DFT results

According to r2SCAN+rVV10, TlErS$_2$ (space group R$\bar{3}$m, rhombohedral) has an electron DOS effective mass of 2.1 m_0, a conduction-band effective DOS at 300 K of 7.5e+19 cm^-3, an E$_{CB2}$ − E$_{CB1}$ of 0.27 eV, a hole effective mass of 0.36 m_0, a hole DOS mass m$_{dh}$ of 0.41 m_0 and a N$_v$ at 300 K of 6.7e+18 cm^-3.
According to r2SCAN meta-GGA, RbTlF$_2$ (space group Pmc2$_1$, orthorhombic) has an electron DOS effective mass of 0.88 m_0, a conduction-band effective DOS at 300 K of 2.1e+19 cm^-3, an E$_{CB2}$ − E$_{CB1}$ of 0.03 eV, a hole effective mass of 0.77 m_0, a hole DOS mass m$_{dh}$ of 1.3 m_0 and a N$_v$ at 300 K of 3.5e+19 cm^-3.
According to r2SCAN meta-GGA, LiCaN (space group Pnma) has an electron DOS effective mass of 0.32 m_0, a conduction-band effective DOS at 300 K of 4.6e+18 cm^-3, an E$_{CB2}$ − E$_{CB1}$ of 0.67 eV, a hole effective mass of 2.8 m_0, a hole DOS mass m$_{dh}$ of 3.9 m_0 and a N$_v$ at 300 K of 1.9e+20 cm^-3.
At the r2SCAN+U level, Ba2TiMoO6 (space group I4/mmm) shows an electron DOS effective mass of 1.6 m_0, a conduction-band effective DOS at 300 K of 5e+19 cm^-3, a splitting between the lowest CB and the next like-spin CB of 0.65 eV, a hole effective mass of 4.0 m_0, a hole DOS mass m$_{dh}$ of 10 m_0 and a N$_v$ at 300 K of 8.1e+20 cm^-3.
According to r2SCAN+rVV10, K$_3$Cu$_3$Ta$_2$S$_8$ (space group C2/c, monoclinic) has an electron DOS effective mass of 4.9 m_0, a conduction-band effective DOS at 300 K of 2.7e+20 cm^-3, an E$_{CB2}$ − E$_{CB1}$ of 0.00 eV, a hole effective mass of 2.9 m_0, a hole DOS mass m$_{dh}$ of 5.3 m_0 and a N$_v$ at 300 K of 3.1e+20 cm^-3.
According to r2SCAN+rVV10, Ba$_2$H$_2$Se (space group P$\bar{3}$m1, trigonal) has an electron DOS effective mass of 1.5 m_0, a conduction-band effective DOS at 300 K of 4.5e+19 cm^-3, an E$_{CB2}$ − E$_{CB1}$ of 2.23 eV, a hole effective mass of 0.77 m_0, a hole DOS mass m$_{dh}$ of 0.76 m_0 and a N$_v$ at 300 K of 1.7e+19 cm^-3.
According to r2SCAN+U, CrP$_2$O$_7$ (space group P2$_1$/c, monoclinic) has an electron DOS effective mass of 5.7 m_0, a conduction-band effective DOS at 300 K of 3.4e+20 cm^-3, a splitting between the lowest CB and the next like-spin CB of 0.00 eV, an exchange splitting between the conduction band minima of the two spin channels of 1.95 eV, a hole effective mass of 7.3 m_0 and a hole DOS mass m$_{dh}$ of 6.3 m_0.
At the r2SCAN meta-GGA level, Ba$_7$Ti$_2$Nb$_4$O$_{21}$ (space group R$\bar{3}$m, rhombohedral) shows an electron DOS effective mass of 2.2 m_0, a conduction-band effective DOS at 300 K of 8.3e+19 cm^-3, an E$_{CB2}$ − E$_{CB1}$ of 0.00 eV, a hole effective mass of 4.3 m_0, a hole DOS mass m$_{dh}$ of 5.4 m_0 and a N$_v$ at 300 K of 3.2e+20 cm^-3.
At the r2SCAN+U level, RbU(BO$_3$)$_2$ (space group R$\bar{3}$, rhombohedral) shows an electron DOS effective mass of 2.5 m_0, a conduction-band effective DOS at 300 K of 9.8e+19 cm^-3, a splitting between the lowest CB and the next like-spin CB of 0.13 eV, a hole DOS mass m$_{dh}$ of 35 m_0, a N$_v$ at 300 K of 5.3e+21 cm^-3 and a separation of the two highest valence bands in the VBM spin channel of 0.53 eV.
At the r2SCAN meta-GGA level, NaAgInF$_6$ (space group P4$_2$nm, tetragonal) shows an electron DOS effective mass of 9.1 m_0, a conduction-band effective DOS at 300 K of 6.9e+20 cm^-3, a splitting between the lowest CB and the next like-spin CB of 0.00 eV, a hole DOS mass m$_{dh}$ of 34 m_0, a N$_v$ at 300 K of 4.9e+21 cm^-3 and a separation of the two highest valence bands in the VBM spin channel of 0.00 eV.
At the r2SCAN meta-GGA level, Rb$_2$Zn$_3$PtF$_{12}$ (space group R$\bar{3}$m, rhombohedral) shows an electron DOS effective mass of 18 m_0, a conduction-band effective DOS at 300 K of 1.9e+21 cm^-3, an E$_{CB2}$ − E$_{CB1}$ of 0.00 eV, a hole effective mass of 1.6 m_0, a hole DOS mass m$_{dh}$ of 3.6 m_0 and a N$_v$ at 300 K of 1.7e+20 cm^-3.
According to r2SCAN meta-GGA, BaSr$_2$Ti$_2$O$_7$ (space group I4/mmm, tetragonal) has an electron DOS effective mass of 1.6 m_0, a conduction-band effective DOS at 300 K of 5.2e+19 cm^-3, an E$_{CB2}$ − E$_{CB1}$ of 0.04 eV, a hole effective mass of 2.2 m_0, a hole DOS mass m$_{dh}$ of 3.2 m_0 and a N$_v$ at 300 K of 1.5e+20 cm^-3.